Computed values

PET-OMat-S (machine-learned potential) run on monoclinic MgHgGeSe4 (space group C2) finished: energy of mixing from Hg2GeSe4 and Mg2GeSe4 in the I-4 structure = -0.821 meV/atom
optB88-vdW run on monoclinic ordered Mg1.5Hg0.5GeSe4 (space group C2) finished: energy of mixing from Hg2GeSe4 and Mg2GeSe4 in the I-4 structure = -0.511 meV/atom